DFT results

| compound | case | method | remark | ⟨ECoN⟩ of Al | avg. bond length (Al) [Å] | mean QTAIM charge of Al [e] | Al–Al NN distance [Å] | d_min(Al–V_O) [Å] | mean bond-vector change far from the dopant atoms [Å] |
|---|---|---|---|---|---|---|---|---|---|
| m-ZrO2 (001) slab in vacuum (P21/c, 6 cation layers) | 2×1 cell, bare, doped with 2 Al for Zr and 1 O vacancy per 54 Å² cell, dopants in the second cation layer | r²SCAN+rVV10 | not checked against measurements | 4.8 | 1.845 | 2.50 | 3.28 | 2.57 | 0.04 |